Calculated properties

1. monoclinic zirconia [#14], H–vacancy complex (H_i–V_Zr), charge -3, atom: Zr with 7 O at 1.95 to 2.38 Å, 3.0 Å from the defect: HSE06 ΔSCF on r²SCAN geometries (remark: such values missed their lab check, which had only other elements) Zr 3d BE shift vs. pristine crystal -0.88 eV
2. orthorhombic Hf0.5Zr0.5O2(100) on amorphous SiO2, Zr atom (bonded to 6 O at 2.04 to 2.36 Å; 2.1 Å from the defect's centre; 6.3 Å into the orthorhombic Hf0.5Zr0.5O2 from the interface) at an O vacancy (charge 0; 5.7 Å into the orthorhombic Hf0.5Zr0.5O2 from the interface) in a stack: r²SCAN ΔSCF on HSE06 geometries (remark: atoms' shifts narrowly missed their lab check; one small model of the interface; the alloy is an ordered stand-in) Zr 3d chemical shift relative to the same atom in the absence of the defect -0.95 eV
3. ordered Hf0.5Zr0.5O2 [#7], substitutional W impurity at the Hf site, polar orthorhombic phase, Hf and Zr in alternate (001) planes, charge +2, atom: Zr with 7 O at 2.12 to 2.26 Å, 3.7 Å from the defect: r²SCAN ΔSCF (remark: such values missed their lab check, which had only other elements) Zr 3d BE shift vs. pristine crystal 0.43 eV, initial-state contribution to the Zr 3d core-level shift relative to the perfect crystal 0.46 eV, final-state contribution to the Zr 3d core-level shift relative to the perfect crystal -0.03 eV